Computed values

## monoclinic C10H10ClN3O2S (space group #9)
r2SCAN+rVV10 results
field gradient Vzz (S): 2.33 ×10²¹ V/m²
field gradient's asymmetry (S): 0.82
quadrupole coupling size (S): 3.91 MHz
highest NQR line (S): 2.16 MHz
field gradient Vzz (Cl): 38.5 ×10²¹ V/m²
field gradient's asymmetry (Cl): 0.14

## cubic Ra2CrNbO6 (space group #225)
r2SCAN+U results
field gradient Vzz (Ra): -0.029 ×10²¹ V/m²
field gradient's asymmetry (Ra): 0.00
field gradient Vzz (Cr): 0.033 ×10²¹ V/m²
field gradient's asymmetry (Cr): 0.00
quadrupole coupling size (Cr): 0.118 MHz
highest NQR line (Cr): 0.059 MHz

## rhombohedral MgIn6Br8 (space group #148)
r2SCAN+rVV10 results
field gradient Vzz (Mg): 0.057 ×10²¹ V/m²
field gradient's asymmetry (Mg): 0.00
quadrupole coupling size (Mg): 0.275 MHz
highest NQR line (Mg): 0.083 MHz
field gradient Vzz (In): -4.26 ×10²¹ V/m²
field gradient's asymmetry (In): 0.48

## Ag5SF4 (space group I4/m)
DFT (r2SCAN) results
field gradient Vzz (S): -4.70 ×10²¹ V/m²
field gradient's asymmetry (S): 0.00
quadrupole coupling size (S): 7.88 MHz
highest NQR line (S): 3.94 MHz
field gradient Vzz (F): 2.83 ×10²¹ V/m²
field gradient's asymmetry (F): 0.98

## orthorhombic SrIn6Sn (space group #65)
DFT (r2SCAN) results
field gradient Vzz (Sr): 1.87 ×10²¹ V/m²
field gradient's asymmetry (Sr): 0.29
quadrupole coupling size (Sr): 13.8 MHz
highest NQR line (Sr): 2.28 MHz
field gradient Vzz (Sn): -10.9 ×10²¹ V/m²
field gradient's asymmetry (Sn): 0.48

## tetragonal Ba2MgPd4Ge3 (space group #115)
DFT (r2SCAN) results
field gradient Vzz (Ba): -3.66 ×10²¹ V/m²
field gradient's asymmetry (Ba): 0.38
quadrupole coupling size (Ba): 20.9 MHz
highest NQR line (Ba): 10.7 MHz
field gradient Vzz (Mg): 1.01 ×10²¹ V/m²
field gradient's asymmetry (Mg): 0.00

## tetragonal LaZnGeO (space group #129)
DFT (r2SCAN) results
field gradient Vzz (La): 8.52 ×10²¹ V/m²
field gradient's asymmetry (La): 0.00
quadrupole coupling size (La): 42.4 MHz
highest NQR line (La): 9.09 MHz
field gradient Vzz (Ge): -0.75 ×10²¹ V/m²
field gradient's asymmetry (Ge): 0.00

## monoclinic Sr6PdAu3 (space group #11)
DFT (r2SCAN) results
field gradient Vzz (Pd): 5.94 ×10²¹ V/m²
field gradient's asymmetry (Pd): 0.54
quadrupole coupling size (Pd): 94.9 MHz
highest NQR line (Pd): 27.1 MHz

## rhombohedral NaNpI6 (space group #148)
r2SCAN+U results
field gradient Vzz (Na): -0.035 ×10²¹ V/m²
field gradient's asymmetry (Na): 0.13
quadrupole coupling size (Na): 0.087 MHz
highest NQR line (Na): 0.044 MHz
field gradient Vzz (I): 26.6 ×10²¹ V/m²
field gradient's asymmetry (I): 0.29

## monoclinic MgMn2Au8 (space group #12)
DFT (r2SCAN) results
field gradient Vzz (Mg): -0.23 ×10²¹ V/m²
field gradient's asymmetry (Mg): 0.77
quadrupole coupling size (Mg): 1.10 MHz
highest NQR line (Mg): 0.303 MHz
field gradient Vzz (Mn): -0.71 ×10²¹ V/m²
field gradient's asymmetry (Mn): 0.87

## tetragonal Tl2ReBr2Cl4 (space group #139)
r2SCAN+rVV10 results
field gradient Vzz (Tl): 3.51 ×10²¹ V/m²
field gradient's asymmetry (Tl): 0.00
field gradient Vzz (Re): 8.97 ×10²¹ V/m²
field gradient's asymmetry (Re): 0.00
quadrupole coupling size (Re): 421 MHz
highest NQR line (Re): 126 MHz

## hexagonal ScCo3B2 (space group #191)
DFT (r2SCAN) results
field gradient Vzz (Sc): 2.43 ×10²¹ V/m²
field gradient's asymmetry (Sc): 0.00
quadrupole coupling size (Sc): 12.9 MHz
highest NQR line (Sc): 2.77 MHz
field gradient Vzz (Co): 4.32 ×10²¹ V/m²
field gradient's asymmetry (Co): 0.39

## monoclinic YCuAg (space group #12)
DFT (r2SCAN) results
field gradient Vzz (Y): -1.86 ×10²¹ V/m²
field gradient's asymmetry (Y): 0.99
field gradient Vzz (Cu): 5.54 ×10²¹ V/m²
field gradient's asymmetry (Cu): 0.80
quadrupole coupling size (Cu): 29.4 MHz
highest NQR line (Cu): 16.2 MHz

## ScMgPd2Al2 (space group P-3m1)
DFT (r2SCAN) results
field gradient Vzz (Sc): -1.71 ×10²¹ V/m²
field gradient's asymmetry (Sc): 0.00
quadrupole coupling size (Sc): 9.08 MHz
highest NQR line (Sc): 1.95 MHz
field gradient Vzz (Mg): -0.57 ×10²¹ V/m²
field gradient's asymmetry (Mg): 0.00

## LaAg4Zn2 (space group I4/mmm)
DFT (r2SCAN) results
field gradient Vzz (La): -4.51 ×10²¹ V/m²
field gradient's asymmetry (La): 0.00
quadrupole coupling size (La): 22.5 MHz
highest NQR line (La): 4.81 MHz
field gradient Vzz (Ag): 6.15 ×10²¹ V/m²
field gradient's asymmetry (Ag): 0.25

## tetragonal In2Ga8Al (space group #123)
DFT (r2SCAN) results
field gradient Vzz (In): 0.76 ×10²¹ V/m²
field gradient's asymmetry (In): 0.00
quadrupole coupling size (In): 14.3 MHz
highest NQR line (In): 2.38 MHz
field gradient Vzz (Al): -0.55 ×10²¹ V/m²
field gradient's asymmetry (Al): 0.00

## Sc3Pd2Al (space group P4/mmm)
DFT (r2SCAN) results
field gradient Vzz (Pd): -0.85 ×10²¹ V/m²
field gradient's asymmetry (Pd): 0.00
quadrupole coupling size (Pd): 13.5 MHz
highest NQR line (Pd): 4.06 MHz
field gradient Vzz (Al): -0.73 ×10²¹ V/m²
field gradient's asymmetry (Al): 0.00

## tetragonal VFe2Co (space group #123)
DFT (r2SCAN) results
field gradient Vzz (Co): 0.95 ×10²¹ V/m²
field gradient's asymmetry (Co): 0.00
quadrupole coupling size (Co): 9.61 MHz
highest NQR line (Co): 2.06 MHz

## cubic Mg3AgAu (space group #221)
DFT (r2SCAN) results
field gradient Vzz (Ag): -1.35 ×10²¹ V/m²
field gradient's asymmetry (Ag): 0.00

## rhombohedral Sc2SbS (space group #166)
DFT (r2SCAN) results
field gradient Vzz (Sc): 0.00 ×10²¹ V/m²
field gradient Vzz (Sb): -1.86 ×10²¹ V/m²
field gradient's asymmetry (Sb): 0.00
quadrupole coupling size (Sb): 24.4 MHz
highest NQR line (Sb): 7.32 MHz
field gradient Vzz (S): -1.74 ×10²¹ V/m²

## monoclinic AgBi2TaO6 (space group #14)
DFT (r2SCAN) results
field gradient Vzz (Ag): 18.4 ×10²¹ V/m²
field gradient's asymmetry (Ag): 0.94
field gradient Vzz (Bi): -46.5 ×10²¹ V/m²
field gradient's asymmetry (Bi): 0.27
quadrupole coupling size (Bi): 474 MHz
highest NQR line (Bi): 78.6 MHz

## titanite-type CaSi2O5 (space group #15)
DFT (r2SCAN) results
field gradient Vzz (Ca): 5.40 ×10²¹ V/m²
field gradient's asymmetry (Ca): 0.38
quadrupole coupling size (Ca): 5.33 MHz
highest NQR line (Ca): 1.13 MHz

## Ba2CaPt2 (space group P4/mbm)
DFT (r2SCAN) results
field gradient Vzz (Ba): -6.48 ×10²¹ V/m²
field gradient's asymmetry (Ba): 0.24
quadrupole coupling size (Ba): 37.0 MHz
highest NQR line (Ba): 18.7 MHz
field gradient Vzz (Ca): 2.18 ×10²¹ V/m²
field gradient's asymmetry (Ca): 0.00

## monoclinic AgSbTe (space group #12)
r2SCAN+rVV10 results
field gradient Vzz (Te): -25.2 ×10²¹ V/m²
field gradient's asymmetry (Te): 0.33